Q: What does ωB97X-D3(BJ) give for the transition state of the gas-phase oxidative addition Pt(acac)2 + N2H4 → Pt(acac)2(NH2)2 (singlet path; acac: acetylacetonate) (remark: spin-contaminated)?
A: The breaking N–N bond length is 2.07 Å, the breaking-bond N-N bond order (Mayer) is 0.56, the interatomic distance of the shorter forming Pt-N bond is 1.97 Å, the Mayer bond order of the shorter incipient Pt-N bond is 0.88, the Pt-N distance of the longer forming bond is 2.23 Å and the longer forming Pt-N bond, Mayer bond order is 0.50.

Q: What does DD-r²SCAN give for Pt on Mg's site in MgO in Fm-3m (net spin 1 μB at charge +1 and 2 μB at charge 0) (remark: the carrier changes its orbital on the way; from an extrapolated curve; such barriers missed their lab check, and real ones can be far lower)?
A: The classical activation energy for hole capture at charge 0, from the CC diagram is 0.83 eV.